According to HSE, ordered In0.5Ga0.5BAs2 (space group Amm2, orthorhombic) has a lowest optical phonon at the zone centre (negative if imaginary) of 53.23 cm⁻¹.

At the MACE-MPA-0 (machine-learned potential) level, ordered TiPtNiIn0.5Al0.5 (space group P-4m2, tetragonal) shows a volume of 15 Å³ per atom.

According to HSE, ordered VNiGe0.5Si0.5 (space group P4mm, tetragonal) has a density of states within about 0.2 eV of the Fermi level of 0.640 states/eV per atom.

At the PET-MAD-S 1.6 (machine-learned potential) level, FeRu3Ga12 (space group Amm2, orthorhombic) (+2.4% isotropic strain within the (001) plane) shows an energy relative to the unstrained cell of 12.10 meV/atom and a mean in-plane stress, positive in tension of 4.603 GPa.